Computed values

gaseous AsMe2(iPr), name: isopropyldimethylarsine by ωB97M-V//ωB97X-D3(BJ) => first vertical ionization energy 8.38 eV, IP_ad 7.77 eV
gaseous CrOCl3, name: trichlorooxochromium by CCSD(T)//ωB97X-D3(BJ) (remark: not checked against measurements; a large triples correction) => first vertical ionization energy 9.83 eV, IP_ad 9.70 eV, vertical first electron affinity 3.71 eV, EA (adiabatic) 4.20 eV
gaseous GeHFCl2, name: dichlorofluorogermane by ωB97M-V//ωB97X-D3(BJ) => first vertical ionization energy 12.14 eV
gaseous SnF(dmamp), name: (1-dimethylamino-2-methyl-2-propoxo)fluorotin by ωB97M-V//ωB97X-D3(BJ) (remark: not checked against measurements) => first vertical ionization energy 8.76 eV, IP_ad 8.30 eV, electron affinity (adiabatic, anion rearranged) 0.16 eV, vertical detachment energy of the isomerized anion 1.15 eV
gaseous ZrCl4(PMe3), name: tetrachloro(trimethylphosphine)zirconium by B2GP-PLYP-D3(BJ)//ωB97X-D3(BJ) (remark: not checked against measurements) => first vertical ionization energy 9.35 eV, IP_ad 8.45 eV, vertical first electron affinity 0.75 eV, EA (adiabatic) 1.21 eV, E(neutral) − E(anion) at the anion's equilibrium geometry 1.56 eV
gaseous HfCl4(NMe3), name: tetrachloro(trimethylamine)hafnium by PBE0-D3(BJ)//ωB97X-D3(BJ) (remark: not checked against measurements) => first vertical ionization energy 10.25 eV, adiabatic IP (cation fragments into a weakly bound complex) 8.28 eV, vertical first electron affinity 0.29 eV, EA (adiabatic) 0.62 eV, E(neutral) − E(anion) at the anion's equilibrium geometry 1.40 eV
gaseous TeMe(vinyl), name: methyl(vinyl)tellurium by B2GP-PLYP-D3(BJ)//ωB97X-D3(BJ) (remark: not checked against measurements) => first vertical ionization energy 7.72 eV, IP_ad 7.66 eV
gaseous OsMe2, name: dimethylosmium by ωB97M-V//ωB97X-D3(BJ) (remark: not checked against measurements) => first vertical ionization energy 7.51 eV, IP_ad 7.49 eV, vertical first electron affinity 0.62 eV, EA (adiabatic) 1.15 eV, E(neutral) − E(anion) at the anion's equilibrium geometry 1.83 eV
gaseous Ni(CO)3(NH3), name: amminetricarbonylnickel by PBE0-D3(BJ)//ωB97X-D3(BJ) (remark: not checked against measurements; the double hybrid and the other functionals disagree) => first vertical ionization energy 7.47 eV, IP_ad 6.95 eV
gaseous BMe(OEt), name: ethoxo(methyl)boron by ωB97M-V//ωB97X-D3(BJ) (remark: not checked against measurements) => first vertical ionization energy 7.13 eV, IP_ad 5.42 eV, EA (adiabatic) 0.20 eV, E(neutral) − E(anion) at the anion's equilibrium geometry 0.47 eV
gaseous BH3(SMe2), name: (dimethyl sulfide)trihydridoboron by PBE0-D3(BJ)//ωB97X-D3(BJ) (remark: not checked against measurements) => first vertical ionization energy 9.91 eV, IP_ad 8.92 eV
gaseous NbO(OMe)2, name: dimethoxooxoniobium by r²SCAN-D4//ωB97X-D3(BJ) (remark: not checked against measurements) => first vertical ionization energy 7.31 eV, IP_ad 7.00 eV, vertical first electron affinity 0.53 eV, EA (adiabatic) 0.68 eV, E(neutral) − E(anion) at the anion's equilibrium geometry 0.72 eV
gaseous RuO2H2, name: dihydridodioxoruthenium by PBE0-D3(BJ)//ωB97X-D3(BJ) (remark: not checked against measurements; the double hybrid and the other functionals disagree) => first vertical ionization energy 11.06 eV
gaseous SnCl3(OPh), name: trichloro(phenoxo)tin by ωB97M-V//ωB97X-D3(BJ) (remark: not checked against measurements) => first vertical ionization energy 8.82 eV, IP_ad 8.14 eV, vertical first electron affinity 1.08 eV, EA (adiabatic) 2.44 eV, E(neutral) − E(anion) at the anion's equilibrium geometry 3.74 eV
gaseous MoHCl3, name: trichlorohydridomolybdenum by r²SCAN-D4//ωB97X-D3(BJ) (remark: not checked against measurements) => first vertical ionization energy 8.86 eV, IP_ad 8.75 eV, vertical first electron affinity 1.58 eV, EA (adiabatic) 2.28 eV, E(neutral) − E(anion) at the anion's equilibrium geometry 2.87 eV
gaseous SiOFBr, name: bromofluorooxosilicon by ωB97M-V//ωB97X-D3(BJ) => first vertical ionization energy 11.41 eV, IP_ad 10.86 eV
gaseous RhOCl, name: chlorooxorhodium by CCSD(T)//ωB97X-D3(BJ) (remark: not checked against measurements) => first vertical ionization energy 10.05 eV, EA (adiabatic) 2.94 eV, E(neutral) − E(anion) at the anion's equilibrium geometry 3.16 eV
gaseous SnMe2(NH2)2, name: diamidodimethyltin by ωB97M-V//ωB97X-D3(BJ) (remark: not checked against measurements) => first vertical ionization energy 8.77 eV, IP_ad 8.09 eV
gaseous SiF2Cl, name: chlorodifluorosilyl radical by ωB97M-V//ωB97X-D3(BJ) (remark: not checked against measurements) => first vertical ionization energy 9.87 eV, vertical first electron affinity 1.82 eV, E(neutral) − E(anion) at the anion's equilibrium geometry 3.55 eV
gaseous AlH(nPr), name: hydrido(propyl)aluminium by PBE0-D3(BJ)//ωB97X-D3(BJ) (remark: not checked against measurements) => first vertical ionization energy 7.20 eV, vertical first electron affinity 0.49 eV, EA (adiabatic) 0.91 eV, E(neutral) − E(anion) at the anion's equilibrium geometry 1.15 eV
gaseous CrOCl2, name: dichlorooxochromium by r²SCAN-D4//ωB97X-D3(BJ) (remark: not checked against measurements) => first vertical ionization energy 10.19 eV, IP_ad 10.04 eV, vertical first electron affinity 2.15 eV, EA (adiabatic) 2.60 eV, E(neutral) − E(anion) at the anion's equilibrium geometry 2.92 eV
gaseous InH2(iPr), name: dihydrido(isopropyl)indium by B2GP-PLYP-D3(BJ)//ωB97X-D3(BJ) (remark: not checked against measurements) => first vertical ionization energy 8.81 eV, IP_ad 7.76 eV, vertical first electron affinity 0.17 eV, EA (adiabatic) 0.46 eV, E(neutral) − E(anion) at the anion's equilibrium geometry 1.12 eV
gaseous Sb(NH2), name: amidoantimony by CCSD(T)//ωB97X-D3(BJ) (remark: not checked against measurements; a ground state's spin is unsure) => first vertical ionization energy 7.50 eV, IP_ad 7.32 eV, vertical first electron affinity 0.87 eV, EA (adiabatic) 0.96 eV
gaseous NiCl(NH2), name: amidochloronickel by PBE0-D3(BJ)//ωB97X-D3(BJ) (remark: not checked against measurements) => first vertical ionization energy 9.62 eV, vertical first electron affinity 1.85 eV, EA (adiabatic) 1.89 eV, E(neutral) − E(anion) at the anion's equilibrium geometry 1.94 eV
gaseous Ga(MeCp)Me, name: methyl(methylcyclopentadienyl)gallium by PBE0-D3(BJ)//ωB97X-D3(BJ) (remark: not checked against measurements) => first vertical ionization energy 6.68 eV, IP_ad 5.23 eV, vertical first electron affinity 0.66 eV, electron affinity (adiabatic, anion rearranged) 1.52 eV, vertical detachment energy of the isomerized anion 2.19 eV
gaseous SrCl, name: strontium monochloride by CCSD(T)//ωB97X-D3(BJ) (remark: not checked against measurements) => first vertical ionization energy 5.64 eV, IP_ad 5.60 eV, vertical first electron affinity 1.17 eV, EA (adiabatic) 1.23 eV, E(neutral) − E(anion) at the anion's equilibrium geometry 1.24 eV
gaseous SbH2(tBu), name: (tert-butyl)dihydridoantimony by ωB97M-V//ωB97X-D3(BJ) (remark: not checked against measurements) => first vertical ionization energy 8.66 eV, IP_ad 8.18 eV
gaseous BH3(py), name: trihydrido(pyridine)boron by B2GP-PLYP-D3(BJ)//ωB97X-D3(BJ) (remark: not checked against measurements) => first vertical ionization energy 9.64 eV, IP_ad 8.40 eV, vertical first electron affinity 0.10 eV, EA (adiabatic) 0.41 eV, E(neutral) − E(anion) at the anion's equilibrium geometry 0.50 eV
gaseous BMe(NMe2), name: (dimethylamido)(methyl)boron by CCSD(T)//ωB97X-D3(BJ) (remark: not checked against measurements) => first vertical ionization energy 6.97 eV, IP_ad 5.70 eV
gaseous Rh(OH), name: hydroxorhodium by B2GP-PLYP-D3(BJ)//ωB97X-D3(BJ) (remark: not checked against measurements) => first vertical ionization energy 8.51 eV
gaseous CdMe, name: methylcadmium by CCSD(T)//ωB97X-D3(BJ) (remark: not checked against measurements) => first vertical ionization energy 7.10 eV, IP_ad 7.05 eV, vertical first electron affinity 0.88 eV, EA (adiabatic) 0.98 eV, E(neutral) − E(anion) at the anion's equilibrium geometry 1.02 eV
gaseous AsOF, name: fluorooxoarsenic by PBE0-D3(BJ)//ωB97X-D3(BJ) (remark: not checked against measurements) => first vertical ionization energy 11.55 eV, IP_ad 11.19 eV, vertical first electron affinity 1.15 eV, EA (adiabatic) 1.39 eV, E(neutral) − E(anion) at the anion's equilibrium geometry 1.57 eV